Simulation summary

Formula & Symmetry & Theory & Result \\
\hline
AgNbS2 & P63/mmc & r2SCAN & L* (CIELAB colour) 66; a* 8; b* (CIELAB color) 6; chroma in the CIE L*a*b* colour space 10 \\
SrGaSbO & P63mc & r2SCAN & atomic volume 24 Å3/atom \\
Zn2P4O12·8H2O & P-1 & r2SCAN & average Bader volume of Zn 8.7 Å3; average Bader volume of H 1.9 Å3; average Bader volume of P 2.9 Å3; average Bader volume of O 16.8 Å3 \\
CeIn2GaCl6 & P21/c & r2SCAN+U & E_hull 86 meV/atom; ρ 3.44 g/cc \\
Ni5Ga3Si2 & Cmcm & r2SCAN & ε2 at 0.5 eV excluding the intraband (Drude) term 48; ε2 at 0.75 eV excluding the intraband (Drude) term 36; ε2 at 1 eV excluding the intraband (Drude) term 31; ε2 at 1.25 eV excluding the intraband (Drude) term 23; ε2 at 1.5 eV excluding the intraband (Drude) term 16; ε2 at 2 eV excluding the intraband (Drude) term 12 \\
CoIr2 & P-3m1 & r2SCAN & absorption cross section per unit volume of a small sphere in water from 400 to 700 nm 9.2 μm²/μm³; absorption cross section per unit volume of a small sphere in water from 700 to 1350 nm 1.8 μm²/μm³ \\
Tl2AcMnO6 & P1 & r2SCAN & electron density-of-states effective mass 0.47 m_0; effective density of states in the conduction band at 300 K 8e+18 cm^-3; energy of the next same-spin conduction band above the lowest conduction band 1.22 eV; mh* 7.8 m_0; hole density-of-states effective mass 7.2 m_0; VB effective density of states at 300 K 4.9e+20 cm^-3 \\
Ca16Si17N34 & F-43m & r2SCAN & ΔEf -1.4 eV/atom \\
LaMnRuP2 & I-4m2 & r2SCAN & ΔEf -1.1 eV/atom \\
C8H14ClNO & P21 & r2SCAN+rVV10 shifted to the HSE06 gap & refractive index nb at 589 nm 1.58; n (λ = 589 nm, E at 51° to c) 1.76; index of refraction at 35° to the a-axis for a wavelength of 589 nm 1.82 \\
C12H10O4PbS2 & C2/c & r2SCAN+rVV10 shifted to the HSE06 gap & refractive index nb at 589 nm 1.89; refractive index at 589 nm for light polarized along a 2.18; RI at 589 nm (along c) 2.70 \\
CrMn5Co6 & Immm & r2SCAN & electronic DOS at the Fermi energy 0.49 per eV per atom \\
MgCuGa2 & Cmcm & r2SCAN & electronic DOS at the Fermi energy 0.19 per eV per atom \\
ScHfGe & P4/nmm & r2SCAN & unscreened Drude plasma frequency ħω_p 3.05 eV; minimum Drude plasma frequency over polarization directions 1.70 eV; lowest-energy plasmon 16.53 eV; solar absorptance of an opaque sample 49 %; visible light transmittance of a 10 nm film 22 %; spectral width of the hyperbolic regime 0.00 eV \\
LaNi4Cu8 & I4/mmm & r2SCAN & L* (CIELAB colour) 79; a* 0.00; b* (CIELAB color) 1; chroma in the CIE L*a*b* colour space 1 \\
Tl2PuCl6 & P21/c & r2SCAN+U & spontaneous magnetization 0.16 T \\